{"formula": "monoclinic ScAl₇N₈", "sg": "Cm, monoclinic", "case": "W interstitial, ordered phase of the alloy", "xc": "r2SCAN with HSE06 band edges", "remark": "a lower state may be missing; spin-orbit coupling matters here, and is left out; less sure for a partly filled d or f shell; an unsure finite-size correction; the host's gap may be too narrow", "E(5+/6+) - E_VBM [eV]": 0.62, "E_CBM - E(5+/6+) [eV]": 4.72, "E(4+/5+) - E_VBM [eV]": 0.94, "E_CBM - E(4+/5+) [eV]": 4.40, "E(3+/4+) - E_VBM [eV]": 1.60, "E_CBM - E(3+/4+) [eV]": 3.74}
{"formula": "CH₂NH* → CH₂* + NH* on Si-terminated C54-TiSi₂(111)", "xc": "optB88-vdW//rev-vdW-DF2", "remark": "not checked against measurements", "reaction energy at infinite separation of the adsorbed species [eV]": -0.27}
{"formula": "cubic Al", "sg": "Fm3̄m, cubic", "case": "decohesion at a (111) layer of rhodium atoms substituting for aluminum, Rh areal density 3.63 nm⁻², i.e. 1 per 4 in-plane primitive cells, uncharged cell, interlayer spacing 2.30 Å at the cut", "xc": "r2SCAN meta-GGA", "remark": "not checked against measurements", "relaxed W_sep (total for the two surfaces) [J/m²]": 1.943}
{"formula": "the gas-phase reaction [AlMe2(NH2)]2 → 2 AlMe2(NH2)", "xc": "r2SCAN-D4//PBE0-D3(BJ)", "remark": "not checked against measurements", "dissociation enthalpy at 298 K [kJ mol⁻¹]": 238.0}
{"formula": "an adatom of Pt on free-standing monolayer 2H-MoS2", "xc": "HSE06 hybrid DFT", "remark": "such values missed their lab check", "E(-/0) - E_VBM [eV]": 2.57, "E_CBM - E(-/0) [eV]": -0.34, "vacuum-aligned ε(0/-1) [eV]": -3.81}
{"formula": "3C-GaP", "case": "H interstitial, q = +1, n_def = 1 × 10²⁰ cm⁻³, no scattering by free carriers", "xc": "HSE06 (partly with r2SCAN force constants) + T-matrix and Boltzmann transport", "remark": "the same calculation in r2SCAN missed its lab check on dopants that give free carriers; the defect's scattering is probably a little low; rough, as an atom is too loosely held to be harmonic", "average phonon-defect scattering rate at 0.5 THz due to force-constant changes only [ns⁻¹]": 0.056, "average phonon-defect scattering rate at 1 THz due to force-constant changes only [ns⁻¹]": 1.3, "average phonon-defect scattering rate at 1.5 THz due to force-constant changes only [ns⁻¹]": 16, "average phonon-defect scattering rate at 2 THz due to force-constant changes only [ns⁻¹]": 150, "average phonon-defect scattering rate at 3 THz due to force-constant changes only [ns⁻¹]": 48}
{"formula": "InAs (F-43m) at a substitutional Si doping level of 2.8×10²⁰ cm⁻³ (As-site dopant fraction x = 1.56%)", "case": "periodically repeated neutral impurity, at the pure host's r2SCAN+rVV10 lattice constants, SOC not included", "xc": "TASK on r2SCAN geometries", "remark": "not checked against measurements", "relative band velocity at E_F (doped/undoped, with the dopant-array band-folding correction)": 0.97, "unfolded spectral weight at the Fermi wave vector k_F [%]": 90, "Si contribution to the band at the Fermi level [%]": 3.5, "wavefunction weight of the undoped band on the replaced atom at k_F [%]": 1.2}
{"formula": "tetragonal GeSi₃", "sg": "P4̄m2, tetragonal", "case": "Al interstitial, ordered phase of the alloy", "xc": "r2SCAN meta-GGA", "remark": "may be far off, from a poor partition", "Bader charge of the Al atom in charge state +1 [e]": 1.62}
{"formula": "electron-impact fragmentation of Ru(CO)₃(N₂) gas into the anion Ru(CO)₂(N₂)⁻ and the cation CO⁺", "xc": "B2GP-PLYP-D3(BJ)//ωB97X-D3(BJ)", "remark": "not checked against measurements", "E_th (thermochemical, 0 K) [eV]": 14.12}
{"formula": "biaxially strained (+3.0%) clean Si(001)-(2×1)", "case": "reaction Ga (adatom) + Si (top layer) → Ga (top layer) + Si (adatom) (incorporation of an adatom), 2.51 nm² slab cell", "xc": "r2SCAN+rVV10", "remark": "a bare dimer is flat rather than buckled in some state; includes a rearrangement of the surface; on this stretched face a flat dimer may be lower", "mean length of the bonds between the gallium adatom and neighbouring substrate atoms [Å]": 2.61}
{"formula": "wurtzite GaN", "case": "B substituting for Ga, most stable configuration of each charge state", "xc": "DD-r2SCAN", "remark": "not checked against measurements", "relaxation volume ΔV_rel of the 0 charge state [Å^3]": -13.0, "slope of the defect formation energy versus biaxial strain in the (001) plane (tensile positive) for charge state 0 [meV/%]": 260, "slope of defect formation energy vs. axial tensile strain, uniaxial stress in the [100] direction, q = 0 [meV/%]": 88}
{"formula": "antipolar orthorhombic (Pbca) Hf0.5Zr0.5O2", "case": "clamped to the polar phase's (111) plane at 0% biaxial strain, in its own lowest orientation, one quasi-random Hf16Zr16O64 cell", "xc": "r2SCAN meta-GGA", "remark": "not checked against measurements", "pseudocubic short-axis length [Å]": 5.035, "second-longest pseudocubic lattice parameter [Å]": 5.081, "longest pseudocubic axis [Å]": 5.255}